We ran r2SCAN+rVV10 on rhombohedral SiNF7 in R3m and found that its ΔE_f is -2.1 eV per atom.

When tetragonal Na2PtH4 in I4/mmm is calculated with DD-RSH-CAM with spin-orbit coupling, the calculated energy band gap is 4.6 eV.

When rhombohedral ordered Mg0.5Zn0.5S in R-3m is calculated with HSEsol, the ΔE_f is -1.1 eV per atom.

When orthorhombic SrAg2SnSe4 in I222 is calculated with DFT (r2SCAN), the ion-clamped dielectric constant (r²SCAN) is 7.45.